Simulation summary

Crystal  Space group  System  Theory  Remark  Formation energy [eV]
HfZr$_4$C$_4$  #87  neutral point defect v$_\text{Zr}$, 36-atom cell, from the pure elements  MS-PBEl  doubtful: it includes the strain energy of another functional's geometry  6.94
RhAl$_5$  #140  neutral point defect v$_\text{Al}$ (9-fold site), 48-atom cell, Al-rich  DFT-LDA  doubtful: it includes the strain energy of another functional's geometry  1.55
BaMgZn$_2$Al$_2$  #164  neutral point defect Zn$_\text{i}$, 24-atom cell, from the pure elements  hybrid DFT (HSE06)  doubtful: it includes the strain energy of another functional's geometry  0.76
ordered NiSe$_{0.5}$S$_{1.5}$  -  neutral point defect v$_\text{S}$ in a sheet, 36-atom cell, from the pure elements  DFT-LDA  doubtful: it includes the strain energy of another functional's geometry  1.28
MgMnPd14  P4/mmm  neutral Pd vacancy (site 1 of 5), 32-atom cell, from the pure elements  DFT (r2SCAN)  -  1.32
TiMo7  R-3m  neutral Mo-on-Ti antisite, 32-atom cell, Ti-rich  DFT-LDA  doubtful: it includes the strain energy of another functional's geometry  0.70
Hf$_3$PtS$_4$Se$_4$  #8  neutral point defect v$_\text{S}$ (site 1 of 4), 24-atom cell, from the pure elements  DFT-LDA  doubtful: it includes the strain energy of another functional's geometry  2.24
SrPdIn  #157  neutral point defect v$_\text{Sr}$, 27-atom cell, from the pure elements  DFT (PBEsol)  -  2.63
ordered Sr$_{0.5}$Ca$_{0.5}$CrO$_4$  #119  neutral point defect v$_\text{Cr}$ (site 1 of 2), 36-atom cell, from the pure elements  r2SCAN+rVV10  -  15.44
YSc2GaN4  Pm  neutral Y-on-Ga antisite, 32-atom cell, from the pure elements  LAK  doubtful: it includes the strain energy of another functional's geometry  -2.24
Au$_3$Cu$_7$  #2  neutral point defect v$_\text{Cu}$ (site 4 of 4), 30-atom cell, Cu-rich  hybrid DFT (HSE06)  doubtful: it includes the strain energy of another functional's geometry  0.75
ordered Ga$_{0.75}$Al$_{0.25}$P$_{0.75}$As$_{0.25}$  #25  neutral point defect Ga$_\text{As}$ (next to 4 Al), 32-atom cell, from the pure elements  DFT (r2SCAN)  -  3.16
TaIr$_7$  #225  neutral point defect C$_\text{i}$, 32-atom cell, Ta-rich  DFT (r2SCAN)  doubtful  2.09
La$_2$Au$_4$AgGe$_3$  #115  neutral point defect v$_\text{Ge}$ (5-fold site), 30-atom cell, from the pure elements  hybrid DFT (HSE06)  doubtful: it includes the strain energy of another functional's geometry  0.63
LaTiSb$_2$  #129  neutral point defect Ti$_\text{La}$, 32-atom cell, from the pure elements  DFT (r2SCAN)  -  3.44
HfTa$_2$Nb$_5$N$_8$  #1  neutral point defect v$_\text{N}$ (site 2 of 8), 32-atom cell, from the pure elements  DFT (r2SCAN)  -  3.02